Simulation summary

HSEsol+SOC run on Pb₃O₄ (space group Pbam), -0.5% [100] uniaxial strain finished: effective mass of electrons = 0.45 m₀
PBEsol run on WInO4 (space group P-3m1), -2% biaxial strain in the (10-10) plane (remark: doubtful) finished: hole effective mass (harmonic mean over directions) = 2.362 m₀
HSE06 run on Fe₃Au₈ (space group C2/m), lattice parameters set to Fe₃Pd₈ values finished: net magnetization = 1.0 μB/atom
PBEsol run on α-Zn₃P₂ (space group P4₂/nmc), uniaxial ε_[001] = +2.4%, ε_⊥ = 0 (remark: doubtful: the gap is so narrow that the bands may be inverted) finished: effective mass of electrons = 0.15 m₀